Calculated properties

With r2SCAN meta-GGA, we obtain for Sr2Ir2Zn in Immm a density of states at the Fermi level with spin-orbit coupling of 0.51 per eV per atom.
With r2SCAN meta-GGA, we obtain for PbCdOCl2 in P2_1/c a bulk/shear modulus ratio of 2.28, a P-wave velocity VP of 2.87 km/s, a transverse acoustic velocity of 1.51 km/s, a Debye sound velocity vD of 1.69 km/s, a TD of 177 K and a lower limit of lattice thermal conductivity of 0.41 W/m·K.
Calculations on MgSnTe2 in R-3m with r2SCAN+rVV10 yield an elastic constant C11 of 82.3 GPa, an elastic constant C12 of 29.0 GPa, an elastic constant C13 of 35.2 GPa, an elastic constant C33 of 75.1 GPa, an elastic constant C44 of 33.3 GPa and an elastic constant C14 of 9.2 GPa.
With r2SCAN+U, we obtain for Fe5Si3O12 in Cc an E_form of -2.24 eV/atom.